Crystal & Symmetry & System & experiment & Functional & Remark & Result \\
\hline
MoK$_2$F$_5$ & P4/mmm & - & - & PBEsol & not the ground state; doubtful: two programs disagree under PBEsol & volume 18.8 A^3/atom \\
GaIn$_5$S$_8$ & I-4 & [110] axis strained uniaxially by +2% & - & HSE06 & - & calculated band gap E$_g$ 0.00 eV \\
SnCa$_2$Te$_3$ & P-3m1 & - & - & mTASK & - & calculated E$_g$ (direct) 2.324 eV \\
NbMn & Pm-3m & - & - & r²SCAN & without LO-TO splitting & highest optical phonon frequency at Γ 244 cm⁻¹ \\
TiO$_2$ & Pna2$_1$ & [010] axis strained uniaxially by -2% & unstrained TiO2 (anatase, I41/amd): smallest direct gap = 3.5 eV & MVS & - & calculated E$_g$ (direct) 3.965 eV \\
ZrOsSi & P-62m & - & - & SevenNet-l3i5 (machine-learned potential) & - & C44 55.82 GPa; Voigt-Reuss-Hill Poisson ratio ν$_{VRH}$ 0.386; aggregate compressional wave velocity V$_P$ 5.097 km/s; transverse wave speed c$_T$ in a polycrystalline solid 2.194 km/s; Debye temperature from elastic constants 292.0 K \\
Al$_6$P$_3$As$_2$Sb & P3m1 & - & - & PBEsol & - & minimum optical phonon frequency ω$_{min}$ at the Γ point (imaginary modes negative) 39.95 cm⁻¹; direction-averaged lattice contribution to the thermal conductivity at room temperature 23.17 W/m·K; κ$_L$ (⊥ c, 300 K) 29.48 W/m·K; mean κ$_{lat}$ of the monoisotopic crystal at room temperature 23.26 W/m·K \\
HfPdZn2 & F-43m & - & - & MACE-MPA-0 (machine-learned potential) & - & isotropic shear modulus μ (Hill approximation) 28.72 GPa; VRH Young's modulus 80.06 GPa; C11 139.2 GPa; C12 119.1 GPa; C44 55.97 GPa; Voigt-Reuss-Hill Poisson ratio ν$_{VRH}$ 0.394 \\
AlInPSb & P222$_1$ & - & - & PBEsol & - & Debye temperature from elastic constants 282.3 K \\
Ni$_4$PdSc & F-43m & [110] axis strained uniaxially by -1.5% & - & PBEsol & - & minimum optical phonon frequency ω$_{min}$ at the Γ point (imaginary modes negative) 120.4 cm⁻¹ \\
MoNbTiP$_3$ & R3 & - & - & PET-MAD-S 1.6 (machine-learned potential) & - & C44 167.2 GPa; Voigt-Reuss-Hill Poisson ratio ν$_{VRH}$ 0.209; aggregate compressional wave velocity V$_P$ 7.287 km/s; transverse wave speed c$_T$ in a polycrystalline solid 4.419 km/s; Debye temperature from elastic constants 588.8 K \\
tetragonal CdCu$_2$GeSe$_4$ & - & [100] axis strained uniaxially by +0.8% & - & PET-OMat-S+D3(BJ) (machine-learned potential) & - & minimum optical phonon frequency ω$_{min}$ at the Γ point (imaginary modes negative) 34.00 cm⁻¹ \\
AuFeF$_6$ & R-3 & - & - & PBEsol & - & maximum local spin moment 3.477 μ_B \\
Al$_2$CdO$_4$ & P-42m & - & - & B3LYP & - & bulk modulus 111 GPa \\
AlIn$_4$Sb$_3$P$_2$ & Cm & +0.5% (001) biaxial strain & - & PET-OMAD-S (machine-learned potential) & - & strain energy 0.319 meV/atom; average in-plane stress (tensile positive) 0.349 GPa \\
Cu$_5$Ag & P4/mmm & at 10 gigapascals & - & HISS & - & volume 12.1 A^3/atom \\
NbTaAs$_4$ & Cm & [001] axis strained uniaxially by +1.5% & - & GAM & without LO-TO splitting & highest optical phonon frequency at Γ 270 cm⁻¹ \\
Mo$_5$Nb$_2$Ta & I4/mmm & -1.5% biaxial strain parallel to (001), zero out-of-plane strain & - & r²SCAN & - & DOS within ~0.2 eV of E$_F$ 0.505 states/eV per atom; strain energy 13.51 meV/atom; average in-plane stress (tensile positive) -9.083 GPa \\
SnIn$_2$ZnO$_6$ & R3 & - & - & MACE-MPA-0 (machine-learned potential) & - & isotropic shear modulus μ (Hill approximation) 53.52 GPa; VRH Young's modulus 142.4 GPa; C11 248.4 GPa; C12 126.1 GPa; C13 85.36 GPa; C33 191.4 GPa \\
Sn$_2$TiVC$_4$ & P3m1 & - & - & r2SCAN+rVV10 & - & volume 14.1 A^3/atom \\
GaInYSc & P4mm & - & - & MACE-MPA-0 (machine-learned potential) & - & C44 33.70 GPa; Voigt-Reuss-Hill Poisson ratio ν$_{VRH}$ 0.374; aggregate compressional wave velocity V$_P$ 3.797 km/s; transverse wave speed c$_T$ in a polycrystalline solid 1.705 km/s; Debye temperature from elastic constants 201.0 K \\
Zn5S4Te & Imm2 & - & - & r²SCAN & - & volume 21.2 A^3/atom \\
CdZn3Se2Te2 & R3m & - & - & HSE06 & - & calculated band gap E$_g$ 0.90 eV \\
SnHgCu$_2$Se$_2$Te$_2$ & Fmm2 & - & - & PET-OMAD-S (machine-learned potential) & - & isotropic shear modulus μ (Hill approximation) 18.00 GPa; VRH Young's modulus 48.57 GPa; Voigt-Reuss-Hill Poisson ratio ν$_{VRH}$ 0.349; aggregate compressional wave velocity V$_P$ 3.415 km/s; transverse wave speed c$_T$ in a polycrystalline solid 1.644 km/s; Debye temperature from elastic constants 183.9 K \\
InAlCaO$_4$ & P2$_1$/m & - & - & HSE06 & doubtful & orientationally averaged effective hole mass (harmonic average) 1.879 m_e \\
Rb2CdF4 & I4/mmm & - & - & vdW-DF2 & - & heat of formation -2.87 eV atom⁻¹ \\
Al$_2$In$_3$P$_3$Sb$_2$ & R3m & - & - & HSE06 & - & calculated band gap E$_g$ 0.19 eV \\
Cd$_2$Mg$_2$TeS$_3$ & Pm & - & - & r²SCAN & - & volumetric mass density 3.750 g/cm3; mean nearest-neighbor separation 2.520 Å; a-axis lattice constant 6.987 Å; b lattice parameter 4.392 Å; c-axis lattice parameter 7.593 Å; conventional unit-cell parameter β 109.1 deg \\
cubic Ce₃FeN & No. 221 & - & - & PBEsol & not the ground state & DOS within ~0.2 eV of E$_F$ 2.560 states/eV per atom; degree of spin polarisation around E$_F$ -21.94 %; isotropic shear modulus μ (Hill approximation) 26.66 GPa; VRH Young's modulus 72.06 GPa; C11 161.3 GPa; C12 40.74 GPa \\
AlIn$_3$N$_2$P$_2$ & Amm2 & - & - & PBEsol & - & heat of formation -0.12 eV atom⁻¹ \\
TiYO & P4/nmm & - & - & MACE-MPA-0 (machine-learned potential) & - & bulk modulus 115 GPa \\
Al$_4$In$_2$N$_3$As$_3$ & P3m1 & fixed In$_2$Al$_4$N$_3$P$_3$ cell & - & r²SCAN & without LO-TO splitting & highest optical phonon frequency at Γ 740 cm⁻¹ \\